First-principles data

With r2SCAN + T-matrix, we obtain for interstitial N in C in Fd-3m (neutral, 1 unpaired electron) (remark: not checked against measurements; leaves out scattering by the defect's spin or reorientation) a phonon frequency at the scattering resonance of 11 THz. With PBEsol (partly with r2SCAN force constants) + T-matrix, we obtain for a Hf-for-C substitution in 3C-CSi in F4̄3m (uncharged defect, hafnium relaxed away from the ideal site, effectively an interstitial with an adjacent vacancy) (remark: not checked against measurements; from a small supercell, whose images affect the defect strongly) a phonon frequency at the scattering resonance of 2.9 THz. Calculations on a H interstitial in c-Si (q = -1) with HSE06 (partly with r2SCAN force constants) + T-matrix (remark: not checked against measurements; from a small supercell, whose images affect the defect strongly) yield a phonon frequency at the scattering resonance of 3.3 THz. With r2SCAN + T-matrix, we obtain for a Hf-for-Al substitution in wurtzite AlN in P6₃mc (q = +1) (remark: not checked against measurements; the defect's scattering is probably a little low; a weak resonance can come from the cell's size) a phonon frequency at the scattering resonance of 3.1 THz. Calculations on P on N's site in β-Si3N4 in P63/m (6h N site, neutral, P relaxed off the site) with r2SCAN + T-matrix (remark: not checked against measurements; this method makes the pure crystal's conductivity far too high) yield a phonon frequency at the scattering resonance of 4.8 THz.